Calculated properties

* Y-Pd-In compound Y₂PdIn (space group Fm3̄m, cubic), (211) slab: r²SCAN surface energy 1.11 J/m²
* I4 Na1 Sb1 (space group C2/m, monoclinic), (201) slab: r2SCAN+rVV10 surface energy 0.20 J/m²
* strontium vanadium oxide (SrV₂O₅) (space group Pmmn, orthorhombic), (101) slab: r²SCAN surface energy 0.83 J/m²
* Cu4TiTe4 (space group R3m), (0001) surface: r²SCAN surface energy 0.47 J/m²
* ordered Mg₀.₇₅Zn₀.₂₅Se (space group Pmn2₁, orthorhombic), (100) slab: r2SCAN+rVV10 surface energy 0.57 J/m²
* Pt-Be compound Pt₃Be₂ (space group P3̄m1, trigonal), (011̄2) slab: r²SCAN surface energy 2.20 J/m²
* CaZn7Sn8As16 (space group I-4), (100) surface: r²SCAN (remark: may be polar) surface energy 0.73 J/m²
* strontium gadolinium molybdenum oxide (Sr₂GdMoO₆) (space group P2₁/c, monoclinic), (111) slab: r²SCAN surface energy 0.99 J/m²
* double perovskite Ba₂CoMoO₆, (210) slab: r²SCAN surface energy 1.01 J/m²
* Ca1 Cd1 S1 Se1 (space group P3m1, trigonal), (0001) slab: r2SCAN+rVV10 (remark: may be polar) surface energy 0.43 J/m²
* titanium nickel silicide (Ti₃Ni₄Si₄) (space group Immm, orthorhombic), (110) slab, spin-paired calculation: r²SCAN surface energy 2.41 J/m²
* Ge1 O4 Ti1 (space group P4̄2₁m, tetragonal), (110) slab: r²SCAN surface energy 0.75 J/m²
* La-Pt-Sn compound La₃PtSn (space group Pnma, orthorhombic), (100) slab: r2SCAN+rVV10 surface energy 0.92 J/m²
* Li-Dy-Pd-Sn compound Li₃DyPd₈Sn₄ (space group P4/mmm, tetragonal), (101) slab: r²SCAN surface energy 1.06 J/m²
* TaBeB (space group P-6m2), (11-22) surface: r²SCAN surface energy 3.78 J/m²
* Nb4GaB (space group P4/mcc), (332) surface: r²SCAN surface energy 2.69 J/m²
* Al1 Ca1 F1 O4 Sr2 (space group Fmmm, orthorhombic), (101) slab: r²SCAN surface energy 1.03 J/m²
* zirconium nitride (Zr₈N₅) (space group C2/m, monoclinic), (311̄) slab: r²SCAN surface energy 2.23 J/m²
* Re2B3 (space group P63/mmc), (20-21) surface: r²SCAN surface energy 3.58 J/m²
* F5 Rb1 Sb1 (space group P1, triclinic), (011) slab: r2SCAN+rVV10 surface energy 0.19 J/m²
* ordered Mg₀.₇₅Cd₀.₂₅S (space group Pmn2₁, orthorhombic), (230) slab: r²SCAN surface energy 0.59 J/m²
* Y-Cu-Al compound YCu₆Al₆ (space group Immm, orthorhombic), (031) slab: r²SCAN surface energy 1.68 J/m²
* Bi3 Ge1 S6 (space group Cmc2₁, orthorhombic), (201) slab: r2SCAN+rVV10 surface energy 0.28 J/m²
* terbium iron silicide (TbFeSi₂) (space group P2₁/m, monoclinic), (111) slab: r²SCAN surface energy 1.35 J/m²
* ZnGaPbSb3 (space group Imm2), (013) surface: r2SCAN+rVV10 (remark: perhaps lowered by a distortion) surface energy 0.62 J/m²
* NiGaAlO4 (space group Imma), (211) surface: r²SCAN (remark: may be polar) surface energy 1.80 J/m²
* ZnSnBi2 (space group I-42d), (100) surface: r²SCAN surface energy 0.51 J/m²
* silver zinc indium telluride (AgZn₂InTe₄) (space group I4̄2m, tetragonal), (101) slab: r2SCAN+rVV10 surface energy 0.48 J/m²
* In8 O28 Si7 Ti1 (space group Cm, monoclinic), (010) slab: r²SCAN surface energy 1.36 J/m²
* LaNi3PdGa (space group P2/m), (10-1) surface, no spin: r²SCAN surface energy 1.67 J/m²
* Er-Tl compound ErTl₇ (space group Fm3̄m, cubic), (211) slab: r2SCAN+rVV10 surface energy 0.66 J/m²
* manganese iron boride (MnFeB) (space group C2/m, monoclinic), (110) slab: r²SCAN surface energy 2.38 J/m²